Compound	Symmetry	Theory	Result
Ge₂N₃H	Cmc2₁	r²SCAN	energy separation between the two highest valence bands 0.00 eV
Pb5ZrTi4O15	Cmm2	r²SCAN	elastic shear modulus 46.1 GPa; Young modulus 117 GPa; Poisson's ratio (μ) 0.27; theoretical density 7.73 g/cc; incompressibility K 55.7 GPa; universal elastic anisotropy (AU) 4.5
TlAmSe2	R-3m	r2SCAN+rVV10	mean atomic volume 29.6 Å^3/atom
Zr₅GaSb₂	I4/mcm	r²SCAN	real part of the dielectric function at 633 nm 0.18; absorptive part ε2 of the complex permittivity for 633 nm light 15
LaB₂O₄F	Pbca	r2SCAN + SOC	valence-band spin splitting Δv 0.00 meV; spin-splitting parameter α of the valence band 0.00 eV Å; magnitude of the conduction-band spin splitting 0.00 meV; conduction band spin splitting parameter αc 0.00 eV Å
Sn₃Sb₂As	I4/mmm	r2SCAN+rVV10	tin 5s occupation number per atom 1.6; occupied Sn 5s band center relative to the Fermi level -6.86 eV; tin 5p occupation number per atom 2.3; antimony 5s occupation number per atom 1.6; occupied Sb 5s band center relative to the Fermi level -9.21 eV; antimony 5p occupation number per atom 3.3
AuCr₂HS₄	P-6m2	r²SCAN	average spin moment per Cr atom including induced moments 3 μB
AgNiF6	P21/c	r2SCAN+U	magnetization M 0.00 μB per atom
YTa₃O₉	P1	r²SCAN	atomization energy per atom with SOC 7.28 eV/atom
Ti₂Ru₃Ga	P4/mmm	r²SCAN	formation enthalpy -0.73 eV/atom
Sr₁₃Al₆Si₈O	C2/m	r²SCAN	elastic stiffness constant C46 -1.7 GPa
Ti₂Au₆Al	P4₂/mnm	r²SCAN	average Bader volume of Ti 9.9 Å^3; average Bader volume of Au 20.9 Å^3; average Bader volume of Al 5.8 Å^3